Calculated properties

## GaAlPAs (P3m1), S substituting for As, 1 in 9
DFT (r2SCAN) results
remark: doubtful
total magnetization of the cell: 0.357 μ_B
highest spin magnetic moment among all atomic sites: 0.020 μ_B

## antifluorite Mg2Ge (Fm-3m), neutral Mg vacancy, 24-atom cell
DFT-PBEsol results
remark: doubtful
total magnetization of the cell: 0.211 μ_B
highest spin magnetic moment among all atomic sites: 0.016 μ_B

## S (P3$_{1}$21, #152), substitutional bismuth dopant ($\mathrm{Bi_{S}}$), sublattice concentration 1/27
PBEsol+D3 results
total magnetization of the cell: 1 μ_B
highest spin magnetic moment among all atomic sites: 0.273 μ_B

## InAl$_{2}$N$_{3}$ (P3m1, #156), cadmium dopant on an aluminum site ($\mathrm{Cd_{Al}}$) (site 2 of 4), sublattice concentration 1/12
DFT (r2SCAN) results
total magnetization of the cell: 0.996 μ_B
highest spin magnetic moment among all atomic sites: 0.401 μ_B

## BaTlSiH (P3m1, #156), neutral hydrogen-site vacancy ($\mathrm{V_{H}}$), 36-atom supercell
DFT-PBEsol results
remark: doubtful
total magnetization of the cell: 0.171 μ_B
highest spin magnetic moment among all atomic sites: 0.010 μ_B

## GaAl$_{3}$As$_{2}$SbP (Pm, #6), neutral aluminum-site vacancy ($\mathrm{V_{Al}}$) (next to 3 As and 1 Sb), 32-atom supercell
DFT-PBEsol results
remark: doubtful
total magnetization of the cell: 0.003 μ_B
highest spin magnetic moment among all atomic sites: 0.000 μ_B

## Cd$_{3}$S$_{2}$Te (P3m1, #156), phosphorus dopant on a tellurium site ($\mathrm{P_{Te}}$), at a (0001) biaxial strain of -3% (ordered structure's axes), site fraction 1/4
DFT (LDA) results
remark: doubtful: the moment doesn't fit the electron count, so bands are partly filled on this k-mesh
total magnetization of the cell: 0.555 μ_B
highest spin magnetic moment among all atomic sites: 0.084 μ_B

## wolframite-type MnMoO4 (P2/c), V substituting for Mo, 1 in 4
DFT-PBEsol results
remark: doubtful
total magnetization of the cell: 0.078 μ_B
highest spin magnetic moment among all atomic sites: 3.359 μ_B